First-principles data

Formula & Space group & Case & Method & Remark & Result \\
\hline
Sc4AsTe3 & I4/mmm & (100) surface, 14.2 Å film & DFT (LDA) & - & electronic density of states near the Fermi level (within about 0.2 eV) 0.673 states/eV per atom \\
GaPd₂Sr₂ & - & (100)-oriented slab, about 10 Å thick, orientation given in the ordered crystal's axes, with europium in place of the outermost strontium & DFT-r2SCAN & - & electronic density of states near the Fermi level (within about 0.2 eV) 0.735 states/eV per atom; spin polarization near the Fermi level 29.85 %; largest atomic spin magnetic moment 6.939 μB \\
monoclinic ordered PdGe₀.₅Si₀.₅ & P2₁, monoclinic & - & HSE03 & - & electronic density of states near the Fermi level (within about 0.2 eV) 0.243 states/eV per atom \\
YNiSiN & - & (100) film, about 7 Å thick (on the ordered crystal's own axes), with Co for the outermost Ni & SG4 & - & electronic density of states near the Fermi level (within about 0.2 eV) 0.426 states/eV per atom \\
monoclinic Pt₂BaAsSb (010) & P2₁/m, monoclinic & 4.6 Å thick film & MVS & doubtful & electronic density of states near the Fermi level (within about 0.2 eV) 0.427 states/eV per atom \\
Ti4TaRu5 & P4/mmm & (110) surface, 4.3 Å film & DFT-r2SCAN & doubtful & electronic density of states near the Fermi level (within about 0.2 eV) 0.613 states/eV per atom \\
NaCl-type InAs (001) & - & 11.3 Å thick film & rMGGAC & doubtful: the run may have ended in a false, metastable or unconverged electronic or spin state & electronic density of states near the Fermi level (within about 0.2 eV) 0.471 states/eV per atom \\
hexagonal Fe₃VTa₂ (10-10) & P6₃/mmc, hexagonal & 8.4 Å thick film & DFT-PBEsol & - & electronic density of states near the Fermi level (within about 0.2 eV) 1.394 states/eV per atom; spin polarization near the Fermi level -13.91 %; largest atomic spin magnetic moment 1.906 μB \\
tetragonal PtRu (110) & P4/nmm, tetragonal & 7.6 Å thick film & r2SCAN+D3(BJ)-ATM & - & electronic density of states near the Fermi level (within about 0.2 eV) 1.121 states/eV per atom \\
Ti3Ir2Pd & P4/mmm & - & r2SCAN+SOC & - & electronic density of states near the Fermi level (within about 0.2 eV) 1.059 states/eV per atom \\
monoclinic Sn₂Au₃Sb (001) & C2/c, monoclinic & 9.5 Å thick film & DFT-PBEsol & doubtful & electronic density of states near the Fermi level (within about 0.2 eV) 0.383 states/eV per atom \\
hexagonal AuLaSi (11-20) & P-6m2, hexagonal & 10.8 Å thick film & DFT-PBEsol & - & electronic density of states near the Fermi level (within about 0.2 eV) 0.673 states/eV per atom \\
Cu₂AgRu & - & (11-20)-oriented slab, roughly 8 angstroms thick & HISS & - & electronic density of states near the Fermi level (within about 0.2 eV) 0.279 states/eV per atom; spin polarization near the Fermi level -6.55 % \\
rhombohedral CuNiSr₂ & R3m, rhombohedral & - & DFT-PBEsol & - & electronic density of states near the Fermi level (within about 0.2 eV) 0.753 states/eV per atom; average Fermi velocity 3.720 10⁵ m/s; arithmetic mean of the Voigt and Reuss shear moduli 11.55 GPa; isotropic Young's modulus in the Voigt–Reuss–Hill (VRH) scheme 30.26 GPa; C11 65.15 GPa; C12 25.45 GPa \\
FeAl & Imma & (110) surface, 9.6 Å film & rMS-RPBEl & - & electronic density of states near the Fermi level (within about 0.2 eV) 0.692 states/eV per atom; spin polarization near the Fermi level -33.44 %; largest atomic spin magnetic moment 2.621 μB \\
CrB-type GaLa (100) & Cmcm, orthorhombic & 4.5 Å thick film & DFT-HSE06 & - & electronic density of states near the Fermi level (within about 0.2 eV) 1.022 states/eV per atom \\
orthorhombic AlCu₃Ti₂ (100) & Cmmm, orthorhombic & 6.2 Å thick film & BEEF-vdW & - & electronic density of states near the Fermi level (within about 0.2 eV) 0.883 states/eV per atom; spin polarization near the Fermi level 22.99 %; largest atomic spin magnetic moment 0.812 μB \\
Hf2TaSe6 & C2/m & sheet, 1 layer & HSE06+D3(BJ) & - & electronic density of states near the Fermi level (within about 0.2 eV) 0.259 states/eV per atom \\
tetragonal Al₄Cr (001) & I4/m, tetragonal & 10.3 Å thick film & DFT-r2SCAN & - & electronic density of states near the Fermi level (within about 0.2 eV) 0.400 states/eV per atom; spin polarization near the Fermi level -22.56 %; largest atomic spin magnetic moment 3.795 μB \\
tetragonal TiZrAs (100) & I4/mmm, tetragonal & 5.6 Å thick film & HISS & - & electronic density of states near the Fermi level (within about 0.2 eV) 0.687 states/eV per atom \\
cubic WO₂ & Fm-3m, cubic & - & DFT (LDA) & - & electronic density of states near the Fermi level (within about 0.2 eV) 1.425 states/eV per atom; average Fermi velocity 2.089 10⁵ m/s \\
hexagonal Al₃NiY₃Ge₂ (10-10) & P-62m, hexagonal & 17.9 Å thick film & DFT-HSE06 & - & electronic density of states near the Fermi level (within about 0.2 eV) 0.335 states/eV per atom \\
tetragonal Al₂Au₇Mg & I4/mmm, tetragonal & - & DFT-PBEsol & - & electronic density of states near the Fermi level (within about 0.2 eV) 0.288 states/eV per atom \\
hexagonal InAu₂La & P6₃/mmc, hexagonal & - & DFT-HSE06 & - & electronic density of states near the Fermi level (within about 0.2 eV) 0.501 states/eV per atom \\